First-principles data

1. rutile GeO2 (P42/mnm) with Nb on 6.25% of the Ge sites (2.2×10²¹ cm⁻³), periodic array of neutral dopants, at the undoped r2SCAN lattice, no spin-orbit coupling: HSE06 on r²SCAN geometries (remark: not checked against measurements) lowest maj.-spin Nb d-level centroid in the CB, E − E_VBM 5.26 eV, bottom of the lowest majority-spin Nb d level in the conduction band, above the valence band edge 5.19 eV, E_top − E_VBM of the lowest majority-spin Nb d resonance in the conduction band 5.33 eV, electron occupancy of the lowest spin-up (majority) Nb d level in the conduction band 0.0 %, localization on Nb of the lowest majority-spin Nb d level in the CB 71 %